[PBEsol] AlLu₂O₆Sc (I4/m, No. 87) (remark: doubtful): hole effective mass (harmonic mean over directions) = 1.307 mₑ
[LDA] AlLaO₆PbSn (F4̄3m, No. 216): hole effective mass (harmonic mean over directions) = 1.067 mₑ
[PBEsol] BaO₉Sr₂Zr₃ (P3̄m1, No. 164), same cell size and shape as BaSr₂Ti₃O₉: hole effective mass (harmonic mean over directions) = 0.568 mₑ
[PBE] Ba₄O₁₅PbSn₅ (P4/mmm, No. 123), [100], [001] shear strain component = +6.75% (remark: doubtful): hole effective mass (harmonic mean over directions) = 1.038 mₑ
[LDA] AlGaMgSe₄ (I4̄, No. 82), pressurized to 1 GPa: hole effective mass (harmonic mean over directions) = 0.384 mₑ
[PBEsol] wurtzite CSi, -1.5% [0001] uniaxial strain: hole effective mass (harmonic mean over directions) = 0.624 mₑ, energy relative to the unstrained structure = 3.982 meV per atom, uniaxial stress (tension positive) = -8.182 GPa [experiment: unstrained CSi (4H, P63mc): hole mass 1 m_e (300 K)]
[PBE] ordered Hf₀.₅Zr₀.₅O₂ (P4̄m2, No. 115), -1.6% [110] uniaxial strain (remark: doubtful): hole effective mass (harmonic mean over directions) = 1.258 mₑ
[PBE] Pb2ZrTiO6 (Pmm2), +1.2% biaxial strain in the (010) plane (remark: doubtful): hole effective mass (harmonic mean over directions) = 0.587 mₑ